{"compound": "ordered Sc0.4In0.2Al0.4N", "space_group": "R3m, No. 160", "method": "PBEsol", "static dielectric constant κ": 36.2}
{"compound": "V2TiSiC4", "space_group": "P3m1, No. 156", "system": "+0.75% strain applied along the [0001] axis", "method": "LDA", "average volume per atom [Å³/atom]": 11.1}
{"compound": "ordered Mg0.2Zn0.8Se", "space_group": "I-4, No. 82", "method": "PET-OMAD-S (machine-learned potential)", "stiffness matrix element C44 [GPa]": 33.91, "Poisson's ratio (Voigt–Reuss–Hill average)": 0.316, "vL (polycrystal) [km/s]": 4.303, "aggregate shear-wave velocity VS [km/s]": 2.234, "Debye temperature ΘD from the average sound velocity [K]": 261.4}
{"compound": "SrPdZnGa", "space_group": "Cm, No. 8", "method": "HSE06", "DOS near EF (about ±0.4 eV) [states/eV per atom]": 0.367}
{"compound": "ordered ZnSn0.5Si0.5As1.5P0.5", "space_group": "P1, No. 1", "method": "HSE06", "theoretical energy gap [eV]": 1.61}
{"compound": "CdAlSbSe", "space_group": "R3m, No. 160", "method": "HSE06", "theoretical direct gap Eg,dir [eV]": 1.253}
{"compound": "NaInZrF6", "space_group": "P312, No. 149", "system": "lattice parameters set to NaInTiF6 values", "method": "HISS", "theoretical direct gap Eg,dir [eV]": 5.765}
{"compound": "Cu2GaAlO4", "space_group": "Pmma", "method": "PBEsol", "Debye temperature ΘD from the average sound velocity [K]": 539.7}